Computed values

reaction Ir(Me-amd)(CO)2* → Ir(CO)2* + Me-amd* on Ir(111) precovered with 7.4 Si per nm², 1.61 nm² cell, Me-amd: N,N'-dimethylacetamidinate by RPBE//rev-vdW-DF2 (remark: the barrier may be far too high, as the path may not begin at the reactant's lowest pose; the path may rise further; only an estimate, as no saddle converged) -> transition-state level on the energy profile, with the gas-phase reactant as zero -0.16 eV
MoCl4* → MoCl3* + Cl* over Si-terminated Mo3Si(110) in the presence of 7.4 CH3 per nm², 1.35 nm² cell by RPBE//rev-vdW-DF2 (remark: the layer has a lower arrangement that the search missed; the layer rearranges into a higher form than its reference, and a lower one may exist) -> transition-state level on the energy profile, with the gas-phase reactant as zero 4.05 eV
dissociation of adsorbed N2H4 into 2 adsorbed NH2 on Mo(321) at an I precoverage of 6.3 nm⁻², simulation cell of 1.11 nm² in the surface plane by optB88-vdW//rev-vdW-DF2 (remark: the same calculation in rev-vdW-DF2 missed its lab check on clean surfaces' barriers; the barrier may be too high, as the path starts above the reactants' lowest state; any barrier to entering the layer is left out) -> transition-state level on the energy profile, with the gas-phase reactant as zero -0.64 eV
reaction Rh(acac)3* → Rh(CH3C(O)CHC(CH2)O)(acac)2* + H* on Rh(211) precovered with 10.1 H per nm², 1.78 nm² cell, acac: acetylacetonate by optB88-vdW//rev-vdW-DF2 (remark: the same calculation in rev-vdW-DF2 missed its lab check on clean surfaces' barriers; any barrier to entering the layer is left out) -> transition-state level on the energy profile, with the gas-phase reactant as zero -1.47 eV
(CH3)2NNH2(ads) → CH3N(CH2)NH2(ads) + H(ads) on chd-precovered (1.9 nm⁻²) Ru(0001), 1.59 nm² cell, chd: 1,3-cyclohexadiene by r²SCAN+rVV10//rev-vdW-DF2 (remark: the same calculation in rev-vdW-DF2 missed its lab check on clean surfaces' barriers; any barrier to entering the layer is left out) -> transition-state level on the energy profile, with the gas-phase reactant as zero -0.81 eV
the reaction Al(CH3)2(Cp)* → Al(CH3)(Cp)* + CH3* on Al-terminated NiAl(100) by optB88-vdW//rev-vdW-DF2 (remark: the same calculation in rev-vdW-DF2 missed its lab check) -> transition-state level on the energy profile, with the gas-phase reactant as zero -2.30 eV
the reaction Ti(N(CH3)2)2Cl2* → Ti(N(CH3)2)2Cl* + Cl* on Al-terminated Al3Ti(110) precovered with 8.6 Cl per nm², 1.4 nm² cell by RPBE//rev-vdW-DF2 (remark: the surface itself rearranges; the layer rearranges into a higher form than its reference, and a lower one may exist; may include a further rebuilding of the surface; the layer is metastable; only an estimate, as no saddle converged) -> transition-state level on the energy profile, with the gas-phase reactant as zero 2.26 eV
reaction CoCp(CO)2* → Co(cyclo[CCHCHCHCH])(CO)2* + H* on Co/Si-terminated CoSi(100) precovered with 20.5 Co per nm², 1.56 nm² cell by rev-vdW-DF2 (remark: this method missed its lab check on clean surfaces' barriers) -> transition-state level on the energy profile, with the gas-phase reactant as zero -2.79 eV
surface reaction SiCl4* → SiCl3* + Cl* over Si-terminated NiSi2(111) with a preadsorbed Cl density of 8.7 per nm², 1.15 nm² cell by r²SCAN+rVV10//rev-vdW-DF2 (remark: the same calculation in rev-vdW-DF2 missed its lab check on clean surfaces' barriers; the barrier may be too high, as the path starts above the reactants' lowest state; the surface itself rearranges; the layer rearranges into a higher form than its reference, and a lower one may exist; the barrier may be too low, as DFT didn't follow the whole path) -> transition-state level on the energy profile, with the gas-phase reactant as zero 2.98 eV
reaction Ni(CH2CHCH2)(Cp)* → Ni(Cp)* + CH2CHCH2* on Ni/Si-terminated NiSi(111) precovered with 4.3 I per nm², 1.16 nm² cell by optB88-vdW//rev-vdW-DF2 (remark: the same calculation in rev-vdW-DF2 missed its lab check on clean surfaces' barriers; the layer rearranges into a higher form than its reference, and a lower one may exist; any barrier to entering the layer is left out) -> transition-state level on the energy profile, with the gas-phase reactant as zero 0.06 eV
the reaction Co(tmeda)Cl2* → Co(CH3N(CH3)CH2CHN(CH3)CH3)Cl2* + H* on Si-terminated CoSi2(111) precovered with 6.1 Co per nm², 1.49 nm² cell, tmeda: tetramethylethylenediamine by optB88-vdW//rev-vdW-DF2 (remark: the same calculation in rev-vdW-DF2 missed its lab check on clean surfaces' barriers; the barrier may be too high, as the path starts above the reactants' lowest state) -> transition-state level on the energy profile, with the gas-phase reactant as zero -1.28 eV
reaction ScCp2Cl* → Sc(cyclo[CCHCHCHCH])CpCl* + H* on Al/Sc-terminated Al3Sc(111) precovered with 2.5 (Cp) per nm², 2.03 nm² cell by optB88-vdW//rev-vdW-DF2 (remark: the same calculation in rev-vdW-DF2 missed its lab check on clean surfaces' barriers; the surface itself rearranges; any barrier to entering the layer is left out) -> transition-state level on the energy profile, with the gas-phase reactant as zero -0.02 eV